- SnGe2N4(010) (space group P2_1/m), 4.8 Å film: HSE06@PBE theoretical minimum direct band gap 0.975 eV
- PbSn3O4 (space group Pmm2), 2D sheet, 2 layers: r²SCAN+rVV10 theoretical minimum direct band gap 2.010 eV